Calculated properties

compound; space group; system; method; remark; result
gaseous SnMe3(OMe); -; name: methoxotrimethyltin; G0W0@ωB97X-D3(BJ)//ωB97X-D3(BJ); not checked against measurements; "electron binding energy of occupied level 2, numbered downward from the highest with degenerate levels taken together 10.1 eV; electron binding energy of occupied level 3, numbered downward from the highest with degenerate levels taken together 10.7 eV; electron binding energy of occupied level 4, numbered downward from the highest with degenerate levels taken together 13.4 eV; electron binding energy of occupied level 5, numbered downward from the highest with degenerate levels taken together 14.1 eV; electron binding energy of occupied level 6, numbered downward from the highest with degenerate levels taken together 14.3 eV; electron binding energy of occupied level 7, numbered downward from the highest with degenerate levels taken together 14.6 eV"
vacancy-compensated Gd-doped Pca2₁ HfO2, Gd on 6.25% of cation sites and vacancies on 1.56% of O sites; -; epitaxially strained to the (001) plane of the polar phase at -1% biaxial strain, in its own lowest-energy orientation, single Hf30Gd2O63 SQS; HSE06 on r²SCAN+rVV10 geometries; not checked against measurements; energy referenced to the polar Pca21 film 0.0 meV per formula unit
bare Cu2O(111); -; "surface Cu atom (bonded to O, and to I of the adsorbate; 0.6 Å below the adsorbate-free surface's top heavy atom; one of 2 alike) beside reacted SiH2I2 (split into H2ISi (on Cu and O) and I (on Cu)), coverage 0.81 per nm²"; r²SCAN on r²SCAN+rVV10 geometries; "another termination may be more stable; the surface is metastable, as it has a lower form; includes a rearrangement of the slab; other products may be lower"; "Bader atomic charge q(Cu) in the electronic ground state 0.40 e; final-state partial charge on Cu from Bader analysis, including the charge of the core hole 0.95 e; initial-state Cu 2p3/2 CLS range over like atoms (max − min) 0.33 eV"
hydroxylated bixbyite In2O3(111), with 3.4 bridging OH per nm²; -; reaction O-H* + InBr3 → O-InBr2* + HBr (first ligand exchange), 1.78 nm² cell; r²SCAN+rVV10; -; product-state bond length of the newly formed In–O bond 2.12 Å
AuAl2; Fm-3m; freestanding 1.06 nm (110) film, 5-layer slab at 300 K, current in the [001] direction; PBEsol on rescaled r²SCAN geometries; not checked against measurements; "ballistic conductance per unit width G/W 9.23 G₀/nm; ballistic conductance per unit area 0.674 ×10¹⁵ S/m²; per-area ballistic conductance ratio (G/A)/(G/A)_bulk 0.909; conductivity relative to bulk at the same constant relaxation time 0.637"
WN; Pm-3m; Sn(i) defect; PBEsol on r²SCAN geometries; "not checked against measurements; it pushes an atom of W off its site"; solution energy of Sn relative to bulk Sn 4.40 eV
Si(100)-(2×1) with F-saturated dimers (1 F on each dimer Si); -; one impact of a neutral 25 eV Xe atom, polar angle 0°, aim 0.1 Å from highest Si, trajectory clearing F at 1.5 Å above the top by 0.59 Å and Si at the top by 0.10 Å, T_slab = 0 K, depth origin at the host's highest atom, positive downward; r²SCAN molecular dynamics; one trajectory, not a mean; "instantaneous separation r between the projectile and its nearest neighbour at 60.7 fs 2.58 Å; instantaneous separation r between the projectile and its nearest neighbour at 76.7 fs 2.28 Å; instantaneous separation r between the projectile and its nearest neighbour at 131.9 fs 2.83 Å; instantaneous separation r between the projectile and its nearest neighbour at 257.3 fs 2.85 Å; instantaneous separation r between the projectile and its nearest neighbour at 374.3 fs 3.53 Å; instantaneous separation r between the projectile and its nearest neighbour at 440.3 fs 3.86 Å"
amorphous SiO2 with 4.1 OH per nm²; -; band of the O-H stretch of hydrogen-bonded OH bonded to Ru and Si (one mode per cell) at the reacting site before the step O-H* + O-Ru(C5H5)* → (O)2Ru* + CpH (earlier: RuCp2 binds at O-H and loses Cp as CpH), 1.5 nm² cell; GGA-PBEsol; one small patch, and a learned potential made the glass; bond length averaged over the stretching bonds 1.018 Å